Calculated properties

With HSE03, we obtain for Rh7Pt5 in C2/m a density of states within about 0.4 eV of the Fermi level of 1.189 states/eV per atom.
With DFT-PBEsol, we obtain for the (110) surface plane of CoNi5 in P4/mmm (5.2 Å slab) a work function of 5.03 eV.
Calculations on a neutral C-site vacancy (site 2 of 4) in Ge2Si3C2 in Cm (cell size N_atoms = 42) with rMS-RPBEl yield a density of states within about 0.4 eV of the Fermi level of 0.139 states/eV per atom.
With PET-OMat-S (machine-learned potential), we obtain for Ta3Nb4Co6 in R-3m (remark: without LO-TO splitting) a top optical phonon of 305 cm-1.
With PET-OMat-S (machine-learned potential), we obtain for Y2CoAl in P4/mmm a shear modulus (Hill average) of 31.45 GPa, a Young's modulus (Hill average) of 81.96 GPa, an elastic constant C11 of 112.9 GPa, an elastic constant C12 of 39.98 GPa, an elastic constant C13 of 60.12 GPa and an elastic constant C33 of 80.15 GPa.
With DFT-HSE06, we obtain for the (110) surface of GaGe2Bi in I-42d (10.6 Å film) a computed band gap of 0.00 eV.
With SOGGA11, we obtain for a Sn substitutional on Ge (site 2 of 3) in La2Pd3ZnGe4 in C222 (1/12 substitution) a density of states within about 0.4 eV of the Fermi level of 0.412 states/eV per atom.
Calculations on a Sb substitutional on Si (6-fold site) in TaMoSi in P-62m (1/9 substitution) with SevenNet-0 (machine-learned potential) yield a substitution energy of 2.06 eV.